{"formula": "Cs2KRbIn4O4", "sg": "P1, triclinic", "xc": "r2SCAN+D4", "remark": "doubtful: it includes the strain energy of another functional's geometry", "ΔH_mix relative to CsRbIn2O2 (Cm) and CsKIn2O2 (Cm) [meV atom⁻¹]": 0.854}